the aqueous cleavage of the Sn-O bond of Sn(OH)3-OSn(OH)3 (a cluster model of SnO2) by HF with H3O⁺ (3 further explicit waters, etchant at 1 mol/L, its parts already together, a path on which the metal first binds the new group) was studied in ωB97M-V/C-PCM//B3LYP-D4 (remark: this method missed its lab check; includes the metal's uptake of water; the metal may hold too few waters; forms with a further bridge, which can be much lower, were left out), where its G(reactant complex) − G(separated reactants) at 25 °C equals -121.1 kJ/mol, its G_rel of the 1st TS (Sn–F formation with 2-fold H transfer, 25 °C, separated reactants as reference) equals -85.7 kJ/mol and its product-complex free energy at 25 °C, referenced to the free reactants equals -146.3 kJ/mol.

H3O⁺-assisted hydrolysis of InCl2(H2O)–OIn(OH)2(H2O) (a cluster mimicking In2O3) at the In–O bond in water (3 further explicit waters, etchant at 1 mol/L, hydrolysis) was studied in r2SCAN-D4/SMD//B3LYP-D4 (remark: this method missed its lab check; includes the metal's uptake of water; the metal may hold too few waters; forms with a further bridge, which can be much lower, were left out), where its G(reactant complex) − G(separated reactants) at 25 °C equals -84.8 kJ/mol, its free energy change from the separate reactants to the In-O bond-breaking transition state at 25 °C equals -51.1 kJ/mol and its product-complex free energy at 25 °C, referenced to the free reactants equals -50.5 kJ/mol.

Within LC-ωPBE-D3(BJ)/SMD//B3LYP-D4, the aqueous cleavage of the Sc-N bond of ScF2(H2O)-NHSc(OH)2(H2O) (a cluster model of ScN) by H2O2 (keeping its O-O bond) (3 further explicit waters, etchant at 1 mol/L, a path on which the metal first binds the new group) (remark: this method missed its lab check; includes the metal's uptake of water; the metal may hold too few waters; forms with a further bridge, which can be much lower, were left out) is found to have a G(reactant complex) − G(separated reactants) at 25 °C of -67.5 kJ/mol, a G_rel of the Sc–O bond-forming, H-transfer transition state TS1 (25 °C, zero at separated reactants) of -40.6 kJ/mol, a ΔG(separated reactants → intermediate) at 25 °C, with the bond still intact and a new ligand other than water on the metal of -79.5 kJ/mol, a G(TS2) − G(separated reactants) for Sc–N bond breaking with H transfer at 25 °C of -35.5 kJ/mol and a product-complex free energy at 25 °C, referenced to the free reactants of -143.5 kJ/mol.

the aqueous cleavage of the Si-O bond of Si(OH)F2-OH by H2F3⁻ (3 further explicit waters, etchant at 1 mol/L, associative path) was studied in DLPNO-CCSD(T)/CBS//B3LYP-D4 plus ωB97M-V/SMD solvation (remark: this method missed its lab check), where its G(reactant complex) − G(separated reactants) at 25 °C equals 9.7 kJ/mol, its G_rel of the Si–F bond-forming, H-transfer transition state TS1 (25 °C, zero at separated reactants) equals 34.0 kJ/mol, its free energy of intermediate 1 (adduct) at 25 °C with respect to the separated reactants equals -5.7 kJ/mol, its Gibbs energy ΔG of transition state 2 (transfer of hydrogen) relative to the infinitely separated reactants at 25 °C equals 12.9 kJ/mol, its Gibbs free energy change from the separated reactants to the second intermediate, an adduct, at 25 °C equals -0.5 kJ/mol and its Gibbs free energy of TS3 (Si-O bond cleavage) relative to the separated reactants at 25 °C equals 16.0 kJ/mol.

Within PBE0-D3(BJ)/SMD//B3LYP-D4, the aqueous cleavage of the Si-C bond of SiF3-CH2SiH3 (a cluster model of SiC or SiCO) by OH⁻ with N(CH3)4⁺ (3 further explicit waters, etchant at 1 mol/L, its parts already together, associative path) (remark: this method missed its lab check) is found to have a G(reactant complex) − G(separated reactants) at 25 °C of 24.7 kJ/mol, a free energy of the adduct intermediate relative to the isolated reactants at 25 °C of -52.7 kJ/mol, a free-energy barrier height of TS2 vs. free reactants (Si–O made, Si–C broken, H transferred), 25 °C of 82.1 kJ/mol and a product-complex free energy at 25 °C, referenced to the free reactants of -136.1 kJ/mol.

Within LC-ωPBE-D3(BJ)/SMD//B3LYP-D4, H3O⁺-assisted hydrolysis of Cd(OH)(H2O)2–TeH (a cluster mimicking CdTe) at the Cd–Te bond in water (3 further explicit waters, etchant at 1 mol/L, hydrolysis) (remark: this method missed its lab check; a structure keeps a stray imaginary mode; includes the metal's uptake of water; the metal may hold too few waters) is found to have a G(reactant complex) − G(separated reactants) at 25 °C of -41.7 kJ/mol, a G(TS) − G(separated reactants) at 25 °C for forming Cd-O and breaking Cd-Te of 7.7 kJ/mol and a product-complex free energy at 25 °C, referenced to the free reactants of -8.5 kJ/mol.

the aqueous cleavage of the Si-O bond of Si(CH3)2-O in the ring Si(CH3)2O(SiH2O)3 (a cluster model of a low-k organosilicate) by HF (3 further explicit waters, etchant at 1 mol/L, associative path) was studied in PBE0-D3(BJ)/SMD//B3LYP-D4 (remark: this method missed its lab check), where its G(reactant complex) − G(separated reactants) at 25 °C equals 30.2 kJ/mol, its free energy of the adduct intermediate relative to the isolated reactants at 25 °C equals 99.0 kJ/mol and its product-complex free energy at 25 °C, referenced to the free reactants equals 19.8 kJ/mol.

Within ωB97M-V/C-PCM//B3LYP-D4, the breaking of the silicon-silicon bond in SiF3-SiH2OH (a molecular model of silicon) by HF under aqueous conditions (3 further explicit waters, etchant at 1 mol/L, associative path) (remark: this method missed its lab check) is found to have a G(reactant complex) − G(separated reactants) at 25 °C of 24.5 kJ/mol, a Gibbs energy of the first transition state relative to the separated reactants (Si-F forms, Si-O forms and H transfer, 25 °C) of 58.0 kJ/mol, a free energy of the adduct intermediate relative to the isolated reactants at 25 °C of 44.7 kJ/mol, a Gibbs free energy of TS2 (Si–Si cleavage with 3 H transfers) relative to the separated reactants at 25 °C of 91.6 kJ/mol and a product-complex free energy at 25 °C, referenced to the free reactants of -114.6 kJ/mol.

Within ωB97M-V/SMD//B3LYP-D4, H2SO5-mediated oxidation of the silicon model compound SiH2(SiH3)–H at the Si–H bond in aqueous solution (3 further explicit waters, etchant at 1 mol/L, its parts already together, one-step oxidation) (remark: this method missed its lab check) is found to have a G(reactant complex) − G(separated reactants) at 25 °C of 31.3 kJ/mol and a product-complex free energy at 25 °C, referenced to the free reactants of -402.5 kJ/mol.

Within PBE0-D3(BJ)/SMD//B3LYP-D4, the wet-etch step in which HF in water breaks the W-O bond of the WO3 cluster model WO2(OH)-OWO2OH (3 further explicit waters, etchant at 1 mol/L, a path on which the metal first binds the new group) (remark: this method missed its lab check; includes the metal's uptake of water; the metal may hold too few waters; forms with a further bridge, which can be much lower, were left out) is found to have a G(reactant complex) − G(separated reactants) at 25 °C of -8.7 kJ/mol, a Gibbs energy change at 25 °C from the separated reactants to the first intermediate (bond uncleaved, metal bearing a new group other than water) of -41.0 kJ/mol, a Gibbs energy ΔG of transition state 2 (transfer of hydrogen) relative to the infinitely separated reactants at 25 °C of -3.2 kJ/mol, a relative free energy of the bond-intact second intermediate bearing a new non-aqua ligand on the metal (25 °C, sum of isolated reactants set to zero) of -15.4 kJ/mol and a Gibbs free energy of TS3 (W-O bond cleavage) relative to the separated reactants at 25 °C of 3.2 kJ/mol.

the aqueous cleavage of the Ti-N bond of Ti(OH)3-NHTi(OH)3 (a cluster model of the oxidised surface of a nitride of Ti) by HCl (3 further explicit waters, etchant at 1 mol/L, its parts already together, a path on which the metal first binds the new group) was studied in LC-ωPBE-D3(BJ)/SMD//B3LYP-D4 (remark: this method missed its lab check; includes the metal's uptake of water; the metal may hold too few waters; forms with a further bridge, which can be much lower, were left out), where its G(reactant complex) − G(separated reactants) at 25 °C equals -59.6 kJ/mol, its ΔG(separated reactants → intermediate) at 25 °C, with the bond still intact and a new ligand other than water on the metal equals -56.4 kJ/mol and its product-complex free energy at 25 °C, referenced to the free reactants equals -113.8 kJ/mol.

the cleavage of the Si–O bond in the cluster model Si(NH2)3–OSiH3 of silicon oxynitride by OH⁻ and N(CH3)4⁺ in water (3 further explicit waters, etchant at 1 mol/L, its parts already together, associative path) was studied in ωB97M-V/C-PCM//B3LYP-D4 (remark: this method missed its lab check), where its G(reactant complex) − G(separated reactants) at 25 °C equals 33.4 kJ/mol, its G_rel of the Si–O bond-forming, H-transfer transition state TS1 (25 °C, zero at separated reactants) equals 58.0 kJ/mol, its free energy of the adduct intermediate relative to the isolated reactants at 25 °C equals 14.9 kJ/mol, its relative free energy of TS2 at 25 °C (Si-O cleavage, separated reactants taken as zero) equals 39.0 kJ/mol and its product-complex free energy at 25 °C, referenced to the free reactants equals -8.4 kJ/mol.

Within LC-ωPBE-D3(BJ)/SMD//B3LYP-D4, the aqueous cleavage of the Si-N bond of SiF3-N(SiH3)2 (a cluster model of silicon nitride) by HF (4 further explicit waters, etchant at 1 mol/L, associative path) (remark: this method missed its lab check) is found to have a G(reactant complex) − G(separated reactants) at 25 °C of 36.0 kJ/mol, a free energy of intermediate 1 (adduct) at 25 °C with respect to the separated reactants of -2.9 kJ/mol, a Gibbs energy ΔG of transition state 2 (transfer of hydrogen) relative to the infinitely separated reactants at 25 °C of 18.2 kJ/mol, a Gibbs free energy change from the separated reactants to the second intermediate, an adduct, at 25 °C of 9.6 kJ/mol, a relative Gibbs energy of the third transition state (Si-O bond formation, 25 °C, separated reactants = 0) of 22.7 kJ/mol and a ΔG(separated reactants → adduct IM3) at 25 °C of -30.7 kJ/mol.

the Ge-Si bond-breaking step in wet etching of SiGe (modeled by the Ge(SiH3)(OH)2-SiH3 cluster) by liquid water (1 further explicit water, in pure water, direct path with no adduct) was studied in ωB97M-V/SMD//B3LYP-D4 (remark: this method missed its lab check), where its G(reactant complex) − G(separated reactants) at 25 °C equals 15.4 kJ/mol, its G(TS) − G(separated reactants) at 25 °C for forming Ge-O, breaking Ge-Si and transferring H equals 166.2 kJ/mol and its product-complex free energy at 25 °C, referenced to the free reactants equals -10.9 kJ/mol.

Within r2SCAN-D4/SMD//B3LYP-D4, the aqueous reaction of H2SO5 with Ge(GeH3)(OH)2-GeH3 (a model cluster for germanium) that oxidizes the Ge–Ge bond (3 further explicit waters, etchant at 1 mol/L, its parts already together, multistep oxidation) (remark: this method missed its lab check) is found to have a G(reactant complex) − G(separated reactants) at 25 °C of -2.3 kJ/mol, a free energy of the adduct intermediate relative to the isolated reactants at 25 °C of 15.8 kJ/mol, a Gibbs energy of the second transition state relative to the separated reactants (2 Ge-O bonds form, Ge-Ge breaks, O-O breaks and 2 H transfers, 25 °C) of 48.1 kJ/mol and a product-complex free energy at 25 °C, referenced to the free reactants of -382.6 kJ/mol.

the oxidative attack of HO2⁻ on the Si–Si bond of the SiH(SiH3)2–SiH3 cluster model of Si in water (2 further explicit waters, etchant at 1 mol/L, multistep oxidation) was studied in DLPNO-CCSD(T)/CBS//B3LYP-D4 plus ωB97M-V/SMD solvation (remark: this method missed its lab check), where its G(reactant complex) − G(separated reactants) at 25 °C equals 32.3 kJ/mol, its activation free energy from the separated reactants to the first transition state (Si–O bond formation) at 25 °C equals 39.0 kJ/mol, its Gibbs energy of the uncleaved intermediate referenced to infinitely separated reactants at 25 °C equals 27.7 kJ/mol, its G(TS2) − G(separated reactants) for Si–O bond making, Si–Si and O–O bond breaking and H transfer at 25 °C equals 47.5 kJ/mol and its product-complex free energy at 25 °C, referenced to the free reactants equals -486.2 kJ/mol.